We ran band alignment in G0W0 (on r2SCAN's bands) on the tetragonal AuCs2I5(100) surface (I4mm) (remark: about 1.2 eV more on a face of like energy) and found that its G₀W₀ quasiparticle conduction-band discontinuity at the lowest-energy face with respect to Si is -0.34 eV.